First-principles data

[rVV10] GaS in Fmm2: formation energy = -0.7 eV atom⁻¹ [experiment: GaS (P63/mmc): formation enthalpy -1.084 eV/atom (298.15 K)]
[HSE06 hybrid DFT] Ba3HfZrTiO9 in P3m1, +2% biaxial strain in the (0001) plane, other dimensions held (remark: without LO-TO splitting): ω_max(Γ) = 753 cm-1
[DFT (PBEsol)] CdMgO4Zn2 in P-42m, No. 111: elastic Debye temperature θD = 353.4 K
[rev-vdW-DF2] NaBaAgSnS4 in I-4: cell volume per atom = 26 A^3/atom